First-principles data

formula	space group	system	method	remark	surface energy [J/m²]	experiment
(11-20) Al5P2As3 surface	R3m, No. 160	t_film = 6.0 Å	vdW-DF2	doubtful: it includes the strain energy of another functional's geometry	0.90	-
(110) intermetallic AgCuAl2 surface	P4mm, No. 99	t_film = 5.9 Å	PBEsol	-	1.21	-
(0001) intermetallic Cu2Al3 surface	P-3m1, No. 164	t_film = 10.0 Å	PW91	doubtful: it includes the strain energy of another functional's geometry	1.15	-
(010) Ni2GeSi surface	Pmn21, No. 31	t_film = 5.3 Å	PET-OMat-S (machine-learned potential)	-	1.50	-
RuIr	P4/mmm	(110) surface, 9.5 Å film	PBE	doubtful: it includes the strain energy of another functional's geometry	3.17	-
(110) intermetallic CaAu2Cd surface	Fm-3m, No. 225	t_film = 4.9 Å	AM05	-	0.86	-
(11-20) intermetallic CoAg surface	R-3m, No. 166	t_film = 6.8 Å	PBE	-	1.06	-
Fe3Co2Ni	Cmmm	(010) surface, 11.7 Å film	RPBE	doubtful: it includes the strain energy of another functional's geometry	2.39	-
(001) rock-salt YN surface	Fm-3m, No. 225	t_film = 17.2 Å	SCAN	doubtful: it includes the strain energy of another functional's geometry	1.15	-
NaYbS2	R-3m	(11-20) surface, 3.9 Å film	PBEsol	-	0.73	-
LaNiBP	P4/nmm	(100) surface, 6.0 Å film	MACE-MPA-0 (machine-learned potential)	-	1.11	-
(110) NiCuSe2S2 surface	P2/m, No. 10	t_film = 8.7 Å	PET-OMat-S (machine-learned potential)	-	0.18	-
(100) Nb2AsP surface	Imm2, No. 44	t_film = 8.4 Å	PET-OMAD-S (machine-learned potential)	-	2.51	-
(100) Ti2BC surface	P21/m, No. 11	t_film = 4.4 Å	PBEsol	-	1.92	-
(101) intermetallic Th2Cu surface	I4/mcm, No. 140	t_film = 8.9 Å	PET-MAD-S 1.6 (machine-learned potential)	-	1.30	-
(001) rock-salt TiN surface	Fm-3m, No. 225	t_film = 6.3 Å	PBEsol	-	1.48	-
(001) B20 MnSi surface	P213, No. 198	t_film = 6.7 Å	PBEsol	-	2.46	-
beta-Si3N4	P63/m	(0001) surface, 5.8 Å film	LDA	doubtful: it includes the strain energy of another functional's geometry	3.00	Si3N4 (phase not stated): mean surface energy = 1.8 J/m² (clean powder)
SrAlGe (strontium aluminum germanide)	P-6m2, No. 187	(11-20) surface plane, t_film = 6.5 Å	r²SCAN	doubtful: it includes the strain energy of another functional's geometry	0.88	-
MgCd2ZnTe4 (magnesium cadmium zinc telluride)	Cm, No. 8	(010) surface plane, t_film = 4.6 Å	MACE-MPA-0 (machine-learned potential)	-	0.17	-
(0001) α-quartz GeO2 surface	-	t_film = 9.5 Å	r²SCAN+D3(BJ)	doubtful: it includes the strain energy of another functional's geometry	0.96	-
Sr2ZrTiO6 (strontium zirconium titanium oxide)	I4/m, No. 87	(100) surface plane, t_film = 11.4 Å	PBEsol	doubtful: it includes the strain energy of another functional's geometry	1.21	-
HfTiO4 (hafnium titanium oxide)	P2/c, No. 13	(001) surface plane, t_film = 10.2 Å	SevenNet-l3i5 (machine-learned potential)	-	1.03	-
WP2 (tungsten phosphide)	Cmc21, No. 36	(010) surface plane, t_film = 16.7 Å	PBEsol	-	1.70	-
(10-10) PbCdSSe surface	P63mc, No. 186	t_film = 3.6 Å	r²SCAN	-	0.29	-
Fe2CoO3 (iron cobalt oxide)	I4/mmm, No. 139	(001) surface plane, t_film = 6.3 Å	PBE	doubtful: it includes the strain energy of another functional's geometry	0.66	-
Y2ScGaN4 (yttrium scandium gallium nitride)	R3m, No. 160	(11-20) surface plane, t_film = 8.2 Å	PBE	doubtful: it includes the strain energy of another functional's geometry	1.87	-
VO2(R)	-	(100) surface plane, t_film = 11.4 Å	PBEsol	doubtful	0.67	-
TiCrN2 (titanium chromium nitride)	P4/mmm, No. 123	(110) surface plane, t_film = 8.4 Å	PET-OMat-S (machine-learned potential)	-	0.88	-
(100) intermetallic WAl2 surface	Cmmm, No. 65	t_film = 5.5 Å	optB88-vdW	doubtful: it includes the strain energy of another functional's geometry	1.85	-
PtTe2	P-3m1	(10-10) surface, 10.5 Å film	WC	doubtful: it includes the strain energy of another functional's geometry	0.70	-
(11-20) Ba2HF3 surface	R3m, No. 160	t_film = 4.4 Å	PBE+D3(BJ)	doubtful: it includes the strain energy of another functional's geometry	0.55	-